First-principles data

r²SCAN predicts that Ga at the Σ17 (530)[001] symmetric tilt grain boundary in bcc Mo (substituting for Mo 2.6 Å from the boundary plane, one solute atom per 0.87 nm²) (remark: this method missed its lab check) has a segregation energy relative to a substitutional site in bulk Mo (negative = favorable segregation) of -0.08 eV. r²SCAN gives sulfur segregated at the Mo(110)∥Ti(0001) coincidence interface (lowest-energy interstitial site, 1 solute atom per 1.05 nm², 15:14 surface-cell match, 0.4° rotation, Ti strains of 1.4% and -0.6%) (remark: not checked against measurements; an idealized interface, with no sites tried inside the Ti; the partner has distorted; a lower, rearranged form isn't counted) a segregation energy relative to a substitutional site in bulk Mo (negative = favorable segregation) of -3.81 eV. r²SCAN predicts that Ga segregant at the coincidence interface between Mo(110) and β-Si3N4(0001) (solute at the most open of the Mo sites, 1.05 nm² of interface per solute, matching 15:2 surface unit cells, rotated 19.5°, Si3N4 at 3.6% and 1.5% strain) (remark: not checked against measurements; an idealized interface, with no sites tried inside the Si3N4) has a segregation energy relative to a substitutional site in bulk Mo (negative = favorable segregation) of -0.65 eV. r²SCAN predicts that In at the coincidence boundary between Mo (110) and TiN (001) (solute at the most open of the Mo sites, 0.84 nm² of interface per solute, matching 12:10 surface unit cells, rotated 26.2°, TiN at -1.9% and -4.1% strain) (remark: not checked against measurements; an idealized interface, with no sites tried inside the TiN) has a segregation energy relative to a substitutional site in bulk Mo (negative = favorable segregation) of -0.39 eV.